## pristine Si(001)(2×1), band of the Ge-H stretch of GeH bonded to three Si (one mode per cell) at the reacting site after the step SiH4(g) → SiH3* + H* (at neighbouring atoms of two dimers in one row (bare Ge and bare Ge)), 2.4 nm² cell
r2SCAN+rVV10 results
remark: the product may have lower forms
average length of the stretching bonds: 1.541 Å
Cartesian force constant of the bonded pair projected onto the bond axis: 14.9 eV/Å²

## hydroxylated α-cristobalite SiO2(101) (single silanols, 4.9 OH/nm²), band of the O-H stretch of OH bonded to Hf and Zr (one mode per cell) at the reacting site after the step Hf-O-H* + ZrCl4 → Hf-O-ZrCl3* + HCl (earlier: HfCl4 binds at O-H and loses Cl as HCl, then H2O replaces the grafted group's Cl with OH, releasing HCl (three times)), 1.6 nm² cell
r2SCAN+rVV10 results
remark: the product may have lower forms
average length of the stretching bonds: 0.963 Å
Cartesian force constant of the bonded pair projected onto the bond axis: 49.4 eV/Å²